Computed values

Compound  Case  Method  Remark  Result
near-interfacial V_O defect containing 2 added H atoms, a-HfO2 on a-InGaZn4O7  at a depth of 1.0 Å in amorphous HfO2 from interface 1  HSE06  one site in one model; not checked against measurements  binding energy against dissociation into 2 free H atoms (positive = bound), with charge +1 conserved 4.12 eV; binding energy against dissociation into 2 free H atoms (positive = bound), with charge 0 conserved 5.56 eV
gaseous MoCl(CO)  name: carbonylchloromolybdenum  r2SCAN-D4//ωB97X-D3(BJ)  not checked against measurements  vertical ionisation energy (VIE) 8.68 eV; adiabatic ionization energy (AIE) 8.16 eV; EA_adiab 1.48 eV; vertical electron detachment energy of the anion 1.75 eV
BHOC(CH3)(CHC(CH3)(O))* → BOC(CH3)(CHC(CH3)(O))* + H* on Ru(10-15)  -  harmonic transition-state theory on rev-vdW-DF2  this method missed its lab check on barriers  log10 of the forward rate constant in s⁻¹ at 200 °C 13.0; log10 of the forward rate constant in s⁻¹ at 300 °C 13.1; log10 of the forward rate constant in s⁻¹ at 400 °C 13.1; log10 k_b (s⁻¹ per site, unit coverages) at 300 °C 8.5
amorphous InGaZnO4  O atom (bonded to 2 In, 1 Ga and 1 Zn; 2.70 Å from the defect) at an O vacancy holding two H (charge +2; as one H on metal and a hydroxyl; the missing O was bonded to 2 Ga and 1 Zn; nearest metals Ga at 2.0 Å, Zn at 2.1 Å, Ga at 2.5 Å, Ga at 3.1 Å and In at 3.4 Å)  r2SCAN  such values missed their lab check; a learned potential made the glass  C_Q(¹⁷O) -2.82 MHz; η (EFG) 0.42